Task: estimate the DFT (PBEsol) result for a freestanding sheet of niobium(IV) selenide (biaxial in-plane strain ε = +2.4%).
Answer: vacuum work function 5.7 eV

Task: estimate the DFT (LDA) result for a freestanding sheet of VNbS₄ (ε = +2% along the shortest lattice translation, zero transverse strain) (remark: doubtful).
Answer: vacuum work function 6.2 eV

Task: estimate the DFT (PBE) result for a sheet of Mo3Nb2VS12 (-1.5% biaxial strain in its plane).
Answer: vacuum work function 6.0 eV

Q: What does DFT (PBE) give for a freestanding sheet of MoReS₄?
A: The vacuum work function is 4.5 eV.

Task: estimate the DFT (r2SCAN) result for a freestanding sheet of MoSnS₄.
Answer: vacuum work function 5.8 eV

Task: estimate the DFT (PBE) result for a freestanding sheet of ZrMoSe₂Te₂ (at the lattice parameters of ZrVSe₂Te₂) (remark: doubtful).
Answer: vacuum work function 4.6 eV

Task: estimate the DFT (PBE) result for a freestanding sheet of SnSeTe (remark: doubtful).
Answer: vacuum work function 5.1 eV

Q: What does vdW-DF-cx give for a freestanding sheet of PdTiMoSe₆ (biaxial in-plane strain ε = +2.4%) (remark: doubtful)?
A: The vacuum work function is 5.5 eV.

Q: What does DFT (LDA) give for a freestanding sheet of HfZrSe₁₀?
A: The vacuum work function is 5.2 eV.

Task: estimate the hybrid DFT (HSE06) result for a freestanding sheet of palladous bromide (remark: doubtful: this k-mesh is coarse for a metal).
Answer: vacuum work function 5.8 eV

Task: estimate the rev-vdW-DF2 result for a freestanding sheet of GeSc₂Te₄ (biaxial in-plane strain ε = -1.2%) (remark: doubtful).
Answer: vacuum work function 5.0 eV

Q: What does DFT (PBE) give for a freestanding sheet of NbSSe (remark: doubtful)?
A: The vacuum work function is 5.7 eV.

Q: What does PW91 give for a freestanding sheet of ZrTiSe₂Te₂ (biaxial in-plane strain ε = +1.5%) (remark: doubtful)?
A: The vacuum work function is 5.0 eV.

Q: What does DFT (LDA) give for a freestanding sheet of Al₂Se₂Te (remark: doubtful)?
A: The vacuum work function is 5.2 eV.

Task: estimate the MS2 result for a freestanding sheet of WReS₄ (biaxial in-plane strain ε = +2%).
Answer: vacuum work function 4.4 eV

Task: estimate the MS2 result for a sheet of SnTe2.
Answer: vacuum work function 5.2 eV

Task: estimate the hybrid DFT (HSE06) result for a freestanding sheet of Nb₂W₂MoS₁₀.
Answer: vacuum work function 6.1 eV

Q: What does DFT (PBE) give for a sheet of Ti2Te3S (-1.5% biaxial strain in its plane) (remark: doubtful)?
A: The vacuum work function is 4.9 eV.

Q: What does DFT (PBE) give for a sheet of TaS2?
A: The vacuum work function is 5.1 eV.

Q: What does RPBE give for a freestanding sheet of Re₂VS₄Se₂ (remark: doubtful)?
A: The vacuum work function is 4.0 eV.

Q: What does DFT (PBEsol) give for a freestanding sheet of Ta₃SeS₅ (remark: doubtful)?
A: The vacuum work function is 5.0 eV.

Task: estimate the HSE03 result for a sheet of Sn2Ge2S4TeSe3 (-0.8% biaxial strain in its plane).
Answer: vacuum work function 5.7 eV

Q: What does DFT (PBEsol) give for a freestanding sheet of WTiTe₄ (remark: doubtful)?
A: The vacuum work function is 4.9 eV.

Q: What does HSEsol give for a freestanding sheet of argentic fluoride (remark: doubtful: this k-mesh is coarse for a metal)?
A: The vacuum work function is 7.7 eV.

Task: estimate the DFT (PBEsol) result for a freestanding sheet of SbVTe₄ (uniaxial strain of +1.5% in the sheet plane, transverse to the shortest primitive vector).
Answer: vacuum work function 5.0 eV

Task: estimate the hybrid DFT (HSE06) result for a freestanding sheet of carbon (uniaxial strain of -1% in the sheet plane, transverse to the shortest primitive vector) (remark: doubtful).
Answer: vacuum work function 4.2 eV

Task: estimate the hybrid DFT (HSE06) result for a freestanding sheet of WMoTe₄ (remark: doubtful: this k-mesh is coarse for a metal).
Answer: vacuum work function 4.6 eV

Task: estimate the DFT (r2SCAN) result for a freestanding sheet of ReSSe (at the lattice parameters of VSSe).
Answer: vacuum work function 4.8 eV

Q: What does DFT (PBE) give for a freestanding sheet of WHfTe₄ (biaxial in-plane strain ε = +1%)?
A: The vacuum work function is 5.1 eV.

Q: What does DFT (PBEsol) give for a freestanding sheet of Zr₂WTiSe₈?
A: The vacuum work function is 5.1 eV.

Q: What does DFT (PBE) give for a freestanding sheet of Ta₂CTe₂?
A: The vacuum work function is 4.2 eV.

Task: estimate the DFT (PBEsol) result for a freestanding sheet of tungsten(IV) sulfide (biaxial in-plane strain ε = +1%).
Answer: vacuum work function 5.7 eV